transition-state theory on optB88-vdW//r2SCAN+rVV10 (no better than guessing on published processes) run on bare Cu(111) versus amorphous SiO2 with 4.1 OH per nm², initial uptake of TaCl5 after the inhibitor (dimethylamino)trimethylsilane (100 Pa; a layer with a one-molecule gap in each cell wherever it stays), precursor at 10 Pa (remark: r2SCAN+rVV10 missed its lab check on sticking probabilities; first steps on ideal surfaces, not a film's selectivity; one patch of a glass that a learned potential made; the limits are for a further step that takes 1 s or no time; the slab has a lower form; this approach missed its lab check on selectivity) finished: lower estimate of log10 of the relative uptake rate, Cu(111) vs. SiO2, at T = 250 °C = -1.4, upper bound on log10 of the uptake-rate ratio, Cu(111) to SiO2, at 250 °C = 3.4